Sr5AgO6 [C2/m]
functional: r2SCAN
calculated electronic band gap: 0.60 eV

monoclinic Cs2Sc2PaTe6 [C2/m]
functional: r2SCAN+rVV10
DOS effective mass md* of the conduction band: 1.7 mₑ
effective density of states for electrons at room temperature: 5.5e+19 cm^-3
separation between the lowest conduction band and the next one of the same spin: 0.02 eV
energy of the opposite-spin conduction band minimum above the CBM: 0.08 eV
m*_DOS,h: 16 mₑ
Nv at room temperature: 1.6e+21 cm^-3

cubic GaAlSn [F-43m]
functional: HSE06
calculated band gap with SOC: 0.00 eV

monoclinic Pd4AuB [C2/c]
functional: r2SCAN
ρλ figure of merit along the worst transport axis: 17.7 ×10⁻¹⁶ Ω m²